Computed values

With HSEsol, we obtain for a two-dimensional (2D) nanosheet of HfZrSn4S12 a calculated band gap of 1.82 eV.
With GGA-PBE, we obtain for orthorhombic Li2PdO2(010) surface [Immm] (7.6 Å film) a surface energy of 0.61 J/m².
Calculations on a two-dimensional (2D) nanosheet of chromic iodide with WC yield an electron affinity of 4.57 eV.
Calculations on the (11-20) surface of LaYO3 [P-3m1] (7.6 Å film) with MACE-MPA-0 (machine-learned potential) yield a surface energy of 1.08 J/m².